| crystal | case | functional | remark | C 1s binding energy (referenced to the vacuum level of the adsorbate-free surface, calibrated to one measured line) [eV] |
|---|---|---|---|---|
| (101) face of alpha-cristobalite SiO2 carrying 4.9 hydroxyls per square nanometre as single silanols | C atom (in C6H16MoN3; bonded to N and 3 C) of the adsorbed product of the step O-Mo(NtBu)2(NMe2)* → O-Mo(NtBu)(NMe2)(NH)* + Me2C=CH2 (earlier: Mo(NtBu)2(NMe2)2 binds at O-H and loses NMe2 as HNMe2), adsorbed at an areal density of 0.61/nm² | HSE06 ΔSCF on r²SCAN+rVV10 geometries | its lab check passed, but had no case like this; the product may have lower forms | 291.73 |